GdCr3(BO3)4 in R32, No. 155 / HSE06 hybrid DFT / birefringence at 193 nm from the HSE06 band structure: 0.185 / refractive index n at 193 nm from the HSE06 band structure: 2.26
Li2CrO4 in Pmn21, No. 31 / HSE06 hybrid DFT / birefringence at 193 nm from the HSE06 band structure: 0.206 / refractive index n at 193 nm from the HSE06 band structure: 2.18
Mg2VO4 in I41/amd, No. 141 / HSE06 hybrid DFT / birefringence at 193 nm from the HSE06 band structure: 0.219 / refractive index n at 193 nm from the HSE06 band structure: 2.33
orthorhombic CrVO4 in Cmcm, No. 63 / HSE06 hybrid DFT / birefringence at 193 nm from the HSE06 band structure: 0.250 / refractive index n at 193 nm from the HSE06 band structure: 2.50
Rb2NaMoCl6 in Fm-3m, No. 225 / HSE06 hybrid DFT / birefringence at 193 nm from the HSE06 band structure: 0.030 / refractive index n at 193 nm from the HSE06 band structure: 1.93
Rb2FeF4 in I4/mmm, No. 139 / HSE06 hybrid DFT / birefringence at 193 nm from the HSE06 band structure: 0.007 / refractive index n at 193 nm from the HSE06 band structure: 1.57
PbGa2O4 in Ama2, No. 40 / HSE06 hybrid DFT / birefringence at 193 nm from the HSE06 band structure: 0.339 / refractive index n at 193 nm from the HSE06 band structure: 2.30
Cs2CrO4 in Pnma, No. 62 / HSE06 hybrid DFT / birefringence at 193 nm from the HSE06 band structure: 0.098 / refractive index n at 193 nm from the HSE06 band structure: 2.00
TlFeF6 in R-3, No. 148 / HSE06 hybrid DFT / birefringence at 193 nm from the HSE06 band structure: 0.048 / refractive index n at 193 nm from the HSE06 band structure: 1.96
CoSeCl in C2/m, No. 12 / HSE06 hybrid DFT / birefringence at 193 nm from the HSE06 band structure: 0.803 / refractive index n at 193 nm from the HSE06 band structure: 1.65
MnSnF6 in R-3, No. 148 / HSE06 hybrid DFT / birefringence at 193 nm from the HSE06 band structure: 0.018 / refractive index n at 193 nm from the HSE06 band structure: 1.32
Ti2GeO6 in P-31m, No. 162 / HSE06 hybrid DFT / birefringence at 193 nm from the HSE06 band structure: 0.131 / refractive index n at 193 nm from the HSE06 band structure: 2.02
Ca2Mn3O8 in C2/m, No. 12 / HSE06 hybrid DFT / birefringence at 193 nm from the HSE06 band structure: 0.254 / refractive index n at 193 nm from the HSE06 band structure: 1.89
Li3YS3 in R-3 / HSE06 hybrid DFT / birefringence at 193 nm from the HSE06 band structure: 0.089 / refractive index n at 193 nm from the HSE06 band structure: 2.35
Sr2VO4 in Fd-3m, No. 227 / HSE06 hybrid DFT / birefringence at 193 nm from the HSE06 band structure: 0.301 / refractive index n at 193 nm from the HSE06 band structure: 2.29
tetragonal spinel CoMn2O4 / HSE06 hybrid DFT / birefringence at 193 nm from the HSE06 band structure: 0.152 / refractive index n at 193 nm from the HSE06 band structure: 2.31